derived from HSE06 and from an estimate of the branch point (r2SCAN+rVV10) gives Sr2Cd2SbAsF2 (#160) a shifted height of the branch point above the valence-band top of -0.4 eV.
r2SCAN+rVV10 with HSE06 band edges gives the HfSiS(001) [P4/nmm]/MgS(100) [Fm-3m] interface (remark: this method failed a lab check: a barrier's change between two metals on one substrate) an electron barrier of 2.61 eV and a hole barrier of 1.23 eV.
r2SCAN+rVV10 with HSE06 band edges predicts that the ZnSiAs2(101) [I-42d]/LiZnP(110) [F-43m] heterojunction has a valence offset (film less substrate) of -0.0477 eV and a conduction offset (film less substrate) of -0.206 eV.
r2SCAN+rVV10 gives Pnma GdGaO3(110) on P63/mmc MoS2(0001) a work of separation of 0.383 J/m², a shortest distance across of 2.89 Å and an interface dipole of 0.0523 eV.
r2SCAN+rVV10 with HSE06 band edges gives the BeO(10-10) [P63mc]/BaSi2O5(100) [Pnma] heterojunction a valence offset (film less substrate) of -0.567 eV and a conduction offset (film less substrate) of 2.35 eV.
r2SCAN+rVV10 gives the ZnGeN2(010) [Pna21]/4H SiC(11-20) interface a work of separation of 4.71 J/m², a shortest distance across of 1.73 Å and an interface dipole of -0.689 eV.
r2SCAN predicts that Er2RuIr (#123) has an energy of formation of -0.74 eV per atom.
r2SCAN+rVV10 gives the W(110) [Im-3m]/DyH2(111) [Fm-3m] interface a work of separation of 2.71 J/m², a shortest distance across of 1.89 Å and a contact potential of 1.96 eV.
r2SCAN gives the Pt3In2Sn(20-21) surface (#191) a work function of 4.46 eV.
r2SCAN+rVV10 gives the WP2(111) [Cmc21]/MoP2(111) [Cmc21] interface, coincidence cell 2 a work of separation of 3.94 J/m², a shortest distance across of 2.48 Å and a contact potential of -0.217 eV.
r2SCAN+rVV10 predicts that the Co2FeAl(100) [Fm-3m]/NaCl(100) [Fm-3m] interface has a shortest distance across of 2.60 Å and an interface dipole of 1.46 eV.
r2SCAN gives CdSe(10-10) contacted by Mo an interface energy of 1.18 J/m².
r2SCAN with hybrid band edges predicts that a-Al0.6Y0.4O0.91N0.39 deposited on 4H-SiC (remark: a learned potential made the glass; this method failed a lab check: barrier for electrons) has an electron barrier of 0.455 eV.
r2SCAN+rVV10 predicts that F-43m InP(111)B on P-3m1 SrZn2P2(0001) has a work of separation of 1.17 J/m², a shortest distance across of 2.36 Å and an interface dipole of -0.390 eV.
HSE06 with spin-orbit coupling where it matters, at 300 K gives ordered Mg1.5Zn1.5InNS3 (#29) (carriers: electrons) a density-of-states mass of the electrons in HSE06 of 0.40 mₑ.
r2SCAN predicts that Sc6Al2N (#225) has a volume of 19.4 Å³ per atom.